Calculated properties

Calculations on an atomically thin sheet of CaCl2 (bilayer, parallel stacking, Cl over Ca) with optB88-vdW yield an electron affinity of 2.71 eV. With PBE+D3(BJ), we obtain for an atomically thin sheet of SeTeW (remark: doubtful) an electron affinity of 3.81 eV. Calculations on a sheet of SnSiCS with PBEsol (remark: doubtful) yield an electron affinity of 3.64 eV. Calculations on an atomically thin sheet of InTe (parallel-stacked bilayer, Te on top of Te) with PBE+D3(BJ) yield an electron affinity of 3.91 eV. With r²SCAN+rVV10, we obtain for an atomically thin sheet of AlCdInS4 (bilayer, one layer rotated by 180°, S directly above S) (remark: doubtful) an electron affinity of 3.94 eV. Calculations on an atomically thin sheet of InS (bilayer, one layer rotated by 180°, S directly above S) with HSE06 yield an electron affinity of 4.24 eV. Calculations on an atomically thin sheet of MoSSe (bilayer, one layer rotated by 180°, Se directly above S) with HSE06 (remark: doubtful) yield an electron affinity of 4.90 eV. Calculations on a sheet of InGaSeTe with r²SCAN+D3(BJ) (remark: doubtful) yield an electron affinity of 4.38 eV. With HSE06, we obtain for an atomically thin sheet of Bi2SeTe2 an electron affinity of 4.34 eV. With rev-vdW-DF2, we obtain for an atomically thin sheet of GaSe (180°-twisted bilayer with Se in the hollow position) an electron affinity of 4.33 eV. Calculations on a sheet of MoS2 (two layers, turned 180°, S over a hollow) with MS2 yield an electron affinity of 4.28 eV. With HSE06, we obtain for an atomically thin sheet of S2Zr (bilayer, parallel stacking, S over Zr) an electron affinity of 5.31 eV. Calculations on an atomically thin sheet of CdCl2 with SCAN yield an electron affinity of 3.84 eV. Calculations on a sheet of Sc2SeTe2 (two layers, parallel, Te over Te) with HSE03 (remark: doubtful) yield an electron affinity of 4.65 eV. With PBE+D3(BJ), we obtain for an atomically thin sheet of Bi2MnTe4 an electron affinity of 4.07 eV. Calculations on an atomically thin sheet of ordered HfNI0.5Br0.5 (bilayer, parallel stacking, I over Hf) with HSE06@PBE (remark: doubtful) yield an electron affinity of 4.30 eV.